{"formula": "ligand redistribution WF₆(g) + TiCl₄(g) → WClF₅(g) + TiCl₃F(g)", "xc": "ωB97X-D3(BJ)", "d(W-F) for the reacting bond of reactant 1 [Å]": 1.84, "first-reactant Mayer bond order for the W–F bond that undergoes reaction": 1.09, "W partial charge in the first reactant (Hirshfeld scheme) [e]": 0.99, "d(Ti–Cl) of the reacting bond in the second reactant [Å]": 2.16, "Mayer bond order (MBO) of the reactive Ti–Cl bond in the second reactant": 1.20, "q(Ti) (Hirshfeld, second reactant) [e]": 0.42}
{"formula": "the product complex of the gas-phase reaction WF6 + Si(OSiH3)3 → WF5 + SiF(OSiH3)3", "case": "doublet; second reactant: a molecular model of an E′ centre, which is a threefold Si with an unpaired electron; surface modeled: silica", "xc": "ωB97X-V", "W-F bond length (bond that breaks during the reaction) [Å]": 4.64, "MBO of the W–F bond that breaks in the reaction": 0.00, "d(Si–F) for the bond formed by the reaction [Å]": 1.58, "silicon-fluorine bond order from Mayer analysis for the bond that the reaction forms": 1.21}
{"formula": "product complex of the gas-phase reaction WF6 + Si(OH)(NH2)3 → W(OSi(NH2)3)F5 + HF", "case": "singlet; second reactant: a molecular model of a silanol on nitride; surface modeled: silicon nitride", "xc": "ωB97X-D3(BJ)", "W-F bond length (bond that breaks during the reaction) [Å]": 5.29, "MBO of the W–F bond that breaks in the reaction": 0.00, "H-O bond length (bond that breaks during the reaction) [Å]": 3.31, "MBO of the H–O bond that breaks in the reaction": 0.00, "d(W–O) for the bond formed by the reaction [Å]": 1.81, "tungsten-oxygen bond order from Mayer analysis for the bond that the reaction forms": 1.33}
{"formula": "gaseous WFCl4", "case": "name: tetrachlorofluorotungsten", "xc": "ωB97X-D3(BJ)", "distance between W and F [Å]": 1.820, "shortest central atom–ligand distance d(W–Cl) [Å]": 2.227, "longest W(center)–Cl(ligand) distance [Å]": 2.298, "minimum Cl-W-Cl angle [deg]": 91, "widest Cl–W–Cl angle [deg]": 176, "Cl-W-F bond angle (min.) [deg]": 88}
{"formula": "transition structure of the gas-phase WF₆ + SiH(OSiH₃)₃ → W(Si(OSiH₃)₃)F₅ + HF reaction", "case": "singlet path; second reactant: a molecular model of a hydride; surface modeled: silica", "xc": "ωB97X-D3(BJ)", "W···F separation in the bond undergoing cleavage [Å]": 2.12, "bond order (Mayer) of the W–F bond undergoing cleavage": 0.55, "H···Si separation in the bond undergoing cleavage [Å]": 1.83, "bond order (Mayer) of the H–Si bond undergoing cleavage": 0.24, "forming W–Si bond length [Å]": 2.80, "Mayer bond index for the forming W-Si bond": 0.60}
{"formula": "post-reaction complex of the ligand exchange WOF₄ + AlCl₃ → WOClF₃ + AlCl₂F in the gas phase", "case": "spin singlet", "xc": "ωB97X-V", "W-F bond length (bond that breaks during the reaction) [Å]": 2.24, "MBO of the W–F bond that breaks in the reaction": 0.27, "Al-Cl bond length (bond that breaks during the reaction) [Å]": 4.79, "MBO of the Al–Cl bond that breaks in the reaction": 0.00, "d(W–Cl) for the bond formed by the reaction [Å]": 2.23, "tungsten-chlorine bond order from Mayer analysis for the bond that the reaction forms": 1.23}
{"formula": "reactant complex for WF₆ + Si(NH₂)(OSiH₃)₃ → W(NHSi(OSiH₃)₃)F₅ + HF in the gas phase", "case": "singlet; second reactant: a molecular model of an amino group on oxide; surface modeled: silicon oxynitride", "xc": "ωB97X-D3(BJ)", "W-F bond length (bond that breaks during the reaction) [Å]": 1.87, "MBO of the W–F bond that breaks in the reaction": 1.00, "H-N bond length (bond that breaks during the reaction) [Å]": 1.02, "MBO of the H–N bond that breaks in the reaction": 0.91, "d(W–N) for the bond formed by the reaction [Å]": 2.26, "tungsten-nitrogen bond order from Mayer analysis for the bond that the reaction forms": 0.56}
{"formula": "gaseous WF(OH)⁻", "case": "quartet, anion of: fluoro(hydroxo)tungsten", "xc": "ωB97X-D3(BJ)", "distance between W and F [Å]": 1.962, "distance between W and O [Å]": 1.960, "F–W–O angle [deg]": 177}
{"formula": "gaseous WF6", "case": "name: tungsten hexafluoride", "xc": "ωB97X-D3(BJ)", "tungsten–fluorine distance (centre to ligand) [Å]": 1.835, "minimum F-W-F angle [deg]": 90, "widest F–W–F angle [deg]": 180}
{"formula": "gaseous WF(OH)⁺", "case": "quartet, cation of: fluoro(hydroxo)tungsten", "xc": "ωB97X-D3(BJ)", "distance between W and F [Å]": 1.812, "distance between W and O [Å]": 1.789, "F–W–O angle [deg]": 166}
{"formula": "gaseous WF⁺", "case": "quintet, cation of: tungsten monofluoride", "xc": "ωB97X-D3(BJ)", "distance between W and F [Å]": 1.793}
{"formula": "gas-phase proton-transfer reaction WF₆ + HI → WF₅I + HF", "xc": "ωB97X-D3(BJ)", "d(W-F) for the reacting bond of reactant 1 [Å]": 1.84, "first-reactant Mayer bond order for the W–F bond that undergoes reaction": 1.09, "W partial charge in the first reactant (Hirshfeld scheme) [e]": 0.99, "d(H–I) of the reacting bond in the second reactant [Å]": 1.61, "Mayer bond order (MBO) of the reactive H–I bond in the second reactant": 0.99}
{"formula": "prereactive complex in the gas-phase abstraction reaction of H atoms with WF₅ forming WF₄ and HF", "case": "spin singlet", "xc": "ωB97X-D3(BJ)", "W-F bond length (bond that breaks during the reaction) [Å]": 1.84, "MBO of the W–F bond that breaks in the reaction": 1.08, "d(H–F) for the bond formed by the reaction [Å]": 2.24, "hydrogen-fluorine bond order from Mayer analysis for the bond that the reaction forms": 0.00}
{"formula": "gaseous WF2Cl3⁻", "case": "triplet, anion of: trichlorodifluorotungsten", "xc": "ωB97X-D3(BJ)", "tungsten–fluorine distance (centre to ligand) [Å]": 1.879, "shortest central atom–ligand distance d(W–Cl) [Å]": 2.292, "longest W(center)–Cl(ligand) distance [Å]": 2.397, "minimum Cl-W-Cl angle [deg]": 92, "widest Cl–W–Cl angle [deg]": 176, "Cl-W-F bond angle (min.) [deg]": 89}
{"formula": "WF₆ + SiCl₂ → W(SiCl₂F)F₅ (insertion, gas phase)", "xc": "ωB97X-D3(BJ)", "W···F distance for the cleaved bond in the product [Å]": 3.46, "residual W···F Mayer bond order in the product after cleavage of that bond": 0.00, "d(W–Si) of the new bond in the product [Å]": 2.55, "W–Si Mayer bond order in the product (new bond)": 0.87, "d(Si–F) of the new bond in the product [Å]": 1.58, "Si–F Mayer bond order in the product (new bond)": 1.20}
{"formula": "product complex (PC) for the silylation WOF₄(g) + Si₂H₆(g) → WO(SiH₃)F₃(g) + SiH₃F(g)", "case": "spin singlet", "xc": "ωB97X-D3(BJ)", "W-F bond length (bond that breaks during the reaction) [Å]": 2.51, "MBO of the W–F bond that breaks in the reaction": 0.12, "interatomic distance for the Si–Si bond that undergoes cleavage [Å]": 4.81, "Mayer bond index of the scissile Si–Si bond": 0.00, "d(W–Si) for the bond formed by the reaction [Å]": 2.58, "tungsten-silicon bond order from Mayer analysis for the bond that the reaction forms": 0.93}
{"formula": "gas-phase reaction WF6 + cyclo[NHSiH2NHSiH2] → W(cyclo[NSiH2NHSiH2])F5 + HF", "case": "second reactant: a molecular model of a silazane ring of two Si; surface modeled: silicon nitride", "xc": "ωB97X-D3(BJ)", "d(W-F) for the reacting bond of reactant 1 [Å]": 1.84, "first-reactant Mayer bond order for the W–F bond that undergoes reaction": 1.09, "W partial charge in the first reactant (Hirshfeld scheme) [e]": 0.99}
{"formula": "gaseous WF2Cl⁻", "case": "triplet, anion of: chlorodifluorotungsten", "xc": "ωB97X-D3(BJ)", "tungsten–fluorine distance (centre to ligand) [Å]": 1.900, "distance between W and Cl [Å]": 2.308, "Cl–W–F angle [deg]": 124, "bond angle ∠(F–W–F) [deg]": 112}
{"formula": "WF₆ + AlI₃ → WF₅I + AlFI₂ TS (ligand exchange, gas phase)", "case": "on the singlet potential energy surface", "xc": "ωB97X-V", "W···F separation in the bond undergoing cleavage [Å]": 2.97, "bond order (Mayer) of the W–F bond undergoing cleavage": 0.09, "Al···I separation in the bond undergoing cleavage [Å]": 2.77, "bond order (Mayer) of the Al–I bond undergoing cleavage": 0.49, "forming W–I bond length [Å]": 2.82, "Mayer bond index for the forming W-I bond": 0.81}
{"formula": "gas-phase silyl group transfer between WF₆ and SiH₂Cl₂ producing W(SiHCl₂)F₅ and HF", "xc": "ωB97X-D3(BJ)", "d(W-F) for the reacting bond of reactant 1 [Å]": 1.84, "first-reactant Mayer bond order for the W–F bond that undergoes reaction": 1.09, "W partial charge in the first reactant (Hirshfeld scheme) [e]": 0.99, "d(H–Si) of the reacting bond in the second reactant [Å]": 1.47, "Mayer bond order (MBO) of the reactive H–Si bond in the second reactant": 0.94}
{"formula": "protolysis reaction WF₆(g) + (CH₃)₂NNH₂(g) → W(CH₃N(CH₃)NH)F₅(g) + HF(g)", "xc": "ωB97X-D3(BJ)", "d(W-F) for the reacting bond of reactant 1 [Å]": 1.84, "first-reactant Mayer bond order for the W–F bond that undergoes reaction": 1.09, "W partial charge in the first reactant (Hirshfeld scheme) [e]": 0.99, "d(H–N) of the reacting bond in the second reactant [Å]": 1.01, "Mayer bond order (MBO) of the reactive H–N bond in the second reactant": 0.99}
{"formula": "intermediate in the gas-phase ligand-exchange reaction WF₆ + TiCl₄ → WClF₅ + TiCl₃F", "case": "singlet state, after bond formation but before bond cleavage", "xc": "ωB97X-D3(BJ)", "W-F bond length (bond that breaks during the reaction) [Å]": 2.04, "MBO of the W–F bond that breaks in the reaction": 0.52, "Ti-Cl bond length (bond that breaks during the reaction) [Å]": 2.36, "MBO of the Ti–Cl bond that breaks in the reaction": 0.71, "d(W–Cl) for the bond formed by the reaction [Å]": 2.60, "tungsten-chlorine bond order from Mayer analysis for the bond that the reaction forms": 0.50}
{"formula": "protolysis reaction WF₆(g) + CH₃CH(CH₃)OH(g) → W(CH₃CH(CH₃)O)F₅(g) + HF(g)", "xc": "ωB97X-D3(BJ)", "d(W-F) for the reacting bond of reactant 1 [Å]": 1.84, "first-reactant Mayer bond order for the W–F bond that undergoes reaction": 1.09, "W partial charge in the first reactant (Hirshfeld scheme) [e]": 0.99, "d(H–O) of the reacting bond in the second reactant [Å]": 0.96, "Mayer bond order (MBO) of the reactive H–O bond in the second reactant": 0.98}
{"formula": "gas-phase reaction WF6 + cyclo[NHSiH2NHSiH2] → W(NHSiH2NHSiH2F)F5", "case": "second reactant: a molecular model of a silazane ring of two Si; surface modeled: silicon nitride", "xc": "ωB97X-D3(BJ)", "d(W-F) for the reacting bond of reactant 1 [Å]": 1.84, "first-reactant Mayer bond order for the W–F bond that undergoes reaction": 1.09, "W partial charge in the first reactant (Hirshfeld scheme) [e]": 0.99}
{"formula": "transition state for the insertion reaction WOF₄ + SiCl₂ → WO(SiCl₂F)F₃ in the gas phase", "case": "on the singlet potential energy surface", "xc": "ωB97X-D3(BJ)", "W···F separation in the bond undergoing cleavage [Å]": 2.00, "bond order (Mayer) of the W–F bond undergoing cleavage": 0.61, "forming W–Si bond length [Å]": 2.74, "Mayer bond index for the forming W-Si bond": 0.42, "forming Si–F bond length [Å]": 2.13, "Mayer bond index for the forming Si-F bond": 0.33}
{"formula": "gaseous WFCl", "case": "name: chlorofluorotungsten", "xc": "ωB97X-D3(BJ)", "remark": "a ground state's spin is unsure", "distance between W and F [Å]": 1.840, "distance between W and Cl [Å]": 2.211, "Cl–W–F angle [deg]": 179}
{"formula": "gas-phase silyl group transfer between WF₆ and Si₂Cl₆ producing W(SiCl₃)F₅ and SiCl₃F", "xc": "ωB97X-D3(BJ)", "d(W-F) for the reacting bond of reactant 1 [Å]": 1.84, "first-reactant Mayer bond order for the W–F bond that undergoes reaction": 1.09, "W partial charge in the first reactant (Hirshfeld scheme) [e]": 0.99, "second-reactant Si-Si bond length for the bond that reacts [Å]": 2.31, "order of the reacting silicon-silicon bond in the second reactant from Mayer analysis": 0.90, "Hirshfeld charge of the reacting Si atom in the second reactant [e]": 0.24}
{"formula": "gas-phase reaction WF6 + HOSiH2OSiH2OH → W(OSiH2OSiH2OH)F5 + HF", "case": "second reactant: a molecular model of a pair of neighbouring silanols; surface modeled: silica", "xc": "ωB97X-D3(BJ)", "d(W-F) for the reacting bond of reactant 1 [Å]": 1.84, "first-reactant Mayer bond order for the W–F bond that undergoes reaction": 1.09, "W partial charge in the first reactant (Hirshfeld scheme) [e]": 0.99, "H-O distance (shorter reacting bond in the second reactant) [Å]": 0.96, "H-O Mayer bond order (shorter reacting bond in the second reactant)": 0.94, "H-O distance (longer reacting bond in the second reactant) [Å]": 0.97}
{"formula": "the gas-phase ligand exchange WF6 + SiH2I2 → WF5I + SiH2FI", "xc": "ωB97X-D3(BJ)", "d(W-F) for the reacting bond of reactant 1 [Å]": 1.84, "first-reactant Mayer bond order for the W–F bond that undergoes reaction": 1.09, "W partial charge in the first reactant (Hirshfeld scheme) [e]": 0.99, "d(Si–I) of the reacting bond in the second reactant [Å]": 2.41, "Mayer bond order (MBO) of the reactive Si–I bond in the second reactant": 1.18, "q(Si) (Hirshfeld, second reactant) [e]": 0.24}
{"formula": "the transition state of the gas-phase ligand exchange WF6 + Al(N(CH3)2)3 → W(N(CH3)2)F5 + Al(N(CH3)2)2F", "case": "singlet path, step 1 of 2", "xc": "ωB97X-D3(BJ)", "W-F bond length (bond that breaks during the reaction) [Å]": 1.89, "MBO of the W–F bond that breaks in the reaction": 0.85, "Al-N bond length (bond that breaks during the reaction) [Å]": 1.81, "MBO of the Al–N bond that breaks in the reaction": 0.95, "d(W–N) for the bond formed by the reaction [Å]": 3.29, "tungsten-nitrogen bond order from Mayer analysis for the bond that the reaction forms": 0.13}
{"formula": "the transition state of the gas-phase protolysis WF6 + HCOOH → W(HCOO)F5 + HF", "case": "singlet path", "xc": "ωB97X-V", "W···F separation in the bond undergoing cleavage [Å]": 2.71, "bond order (Mayer) of the W–F bond undergoing cleavage": 0.17, "H···O separation in the bond undergoing cleavage [Å]": 1.61, "bond order (Mayer) of the H–O bond undergoing cleavage": 0.13, "forming W–O bond length [Å]": 1.93, "Mayer bond index for the forming W-O bond": 0.96}